Calculated properties

[r2SCAN+rVV10] RuPtAl₂ (P4/mmm, No. 123), P4/mmm order with 67% unlike pairs: N(E) within ~0.4 eV of EF = 0.169 states/eV per atom
[PBEsol] Pt₂Al (Pnma, No. 62), +1.2% biaxial strain in the (010) plane: N(E) within ~0.4 eV of EF = 0.371 states/eV per atom, strain-induced change in total energy = 3.483 meV per atom, ⟨σ∥⟩ (tension positive) = 3.101 GPa
[r2SCAN] CsTl₂OCl (P4/mbm, No. 127): N(E) within ~0.4 eV of EF = 0.106 states/eV per atom
[HSE12s] Ti₂IrCo (R-3m, No. 166): N(E) within ~0.4 eV of EF = 0.342 states/eV per atom, maximum local spin moment = 2.010 μB
[PBEsol+SOC] MnAl (P4/mmm), spins parallel: N(E) within ~0.4 eV of EF = 0.594 states/eV per atom, maximum local spin moment = 2.269 μB, maximum on-site orbital magnetic moment (absolute value) = 0.029 μB [measured: MnAl (τ, P4/mmm): ordered moment 1.94 μB (for Mn)]
[PBEsol] Fe₅Ni₆Ge (C2/m, No. 12): N(E) within ~0.4 eV of EF = 0.836 states/eV per atom, spin polarisation in the vicinity of the Fermi level = -32.44 %, maximum local spin moment = 2.469 μB
[HISS] USbBi (P4/nmm, No. 129), +2.4% biaxial strain in the (001) plane: N(E) within ~0.4 eV of EF = 0.309 states/eV per atom, maximum local spin moment = 2.066 μB
[rev-vdW-DF2] Sn₅SSe₅Te₄ (P3m1, No. 156): N(E) within ~0.4 eV of EF = 0.393 states/eV per atom
[PBEsol] Mn₇Pd₉ (I4/mmm, No. 139), at 6 GPa (remark: not the ground state): N(E) within ~0.4 eV of EF = 0.518 states/eV per atom, spin polarisation in the vicinity of the Fermi level = -16.72 %, maximum local spin moment = 3.843 μB
[HSE06] Co₂AgCu (I-4m2, No. 119) (remark: doubtful: the cells may be in different spin or electronic states, so their differences needn't come from the stated change): N(E) within ~0.4 eV of EF = 0.262 states/eV per atom, spin polarisation in the vicinity of the Fermi level = -11.00 %, maximum local spin moment = 2.181 μB
[r2SCAN] CaCo3CuB (P6/mmm), +1.5% biaxial strain in the (0001) plane: N(E) within ~0.4 eV of EF = 0.752 states/eV per atom, spin polarisation in the vicinity of the Fermi level = -60.36 %, maximum local spin moment = 1.095 μB
[PBEsol] Sr₂W₃O₈ (C2/m, No. 12), -2.4% biaxial strain in the (010) plane: N(E) within ~0.4 eV of EF = 0.123 states/eV per atom, strain-induced change in total energy = 14.79 meV per atom, ⟨σ∥⟩ (tension positive) = -7.408 GPa
[PBEsol] Ta₃W₂Mo (Cmmm, No. 65), +0.5% biaxial strain in the (100) plane: N(E) within ~0.4 eV of EF = 0.744 states/eV per atom, ⟨σ∥⟩ (tension positive) = 1.522 GPa
[N12] SiCoGe (Pnma, No. 62), -1% uniaxial strain along [010]: N(E) within ~0.4 eV of EF = 0.561 states/eV per atom, strain-induced change in total energy = 0.659 meV per atom, uniaxial tensile stress (negative in compression) = -1.146 GPa
[r2SCAN] TaNb₂MoW₁₂ (Fmmm, No. 69), at 12 GPa: N(E) within ~0.4 eV of EF = 0.393 states/eV per atom
[MS0] Ag₂Sb₂MnSe₆ (C2/m, No. 12): N(E) within ~0.4 eV of EF = 0.382 states/eV per atom, spin polarisation in the vicinity of the Fermi level = 35.83 %, maximum local spin moment = 4.217 μB